Calculated properties

1. trigonal Cs1 Ho1 K2 O8 P2 (P-3m1): r2SCAN shifted to the HSE06 gap ordinary index no at 589 nm (E ⊥ c) 1.65, n (E ∥ c, λ = 589 nm) 1.64